Crystal	System	Theory	Remark	Result
reaction Rh(Me-amd)(CO)2* → Rh(CH3NC(CH3)NCH2)(CO)2* + H* on Al/Rh-terminated RhAl(110)	Me-amd: N,N'-dimethylacetamidinate	optB88-vdW//rev-vdW-DF2	this method puts whole depositions too far uphill	surface reaction energy ΔE, each adsorbate in its own cell -0.05 eV
4H polytype of SiC (P6₃mc) with germanium substituted for 2.08% of its carbon atoms (1.0×10²¹ dopants per cm³)	periodic supercell, dopant charge state q = 0, k site next to 4 Si, undoped r2SCAN cell parameters, site point group 3m, SOC not included	HSE06 on r2SCAN geometries	not checked against measurements; another form is close in energy, and other methods may prefer it	doping-induced shift of the lowest level of the split conduction band edge -0.080 eV; fraction of conduction-band-edge spectral weight in the lowest of the split levels 16 %; ΔE_C on doping, 2nd-lowest sublevel of the split edge -0.027 eV; spectral weight of the second-lowest sublevel of the split CBM 54 %; doping-induced shift of the third-lowest sublevel of the split conduction band edge 0.070 eV; spectral weight of the third-lowest level into which the conduction band edge splits 16 %
bare Ru(0001) slab	reaction MeSH → CH3S* + H* (MeSH = methanethiol), in-plane cell area 1.01 nm², pressure of the gas 10 Pa	transition-state theory on r2SCAN+rVV10	this method missed its lab check on sticking probabilities; with estimated vibrations	log10 of net reaction events per site per second at 150 °C, disregarding competing reactions 4.6; log10 of net reaction events per site per second at 250 °C, disregarding competing reactions 4.5; log10 of net reaction events per site per second at 350 °C, disregarding competing reactions 4.5; log10 of net reaction events per site per second at 450 °C, disregarding competing reactions 4.5
N dangling bond bonded to two Si, close to the interface of Si3N4 on (001) Si	3.3 Å into the amorphous Si3N4 from interface 1, total charge 0, reaction: N• + H2 → N-H + H	HISS	one path at one site in one model; the bonds that change differ from those named; an end point may not be fully relaxed; the path dips below its end; not checked against measurements	final-state energy relative to the isolated neutral dangling bond and gas-phase H2 0.08 eV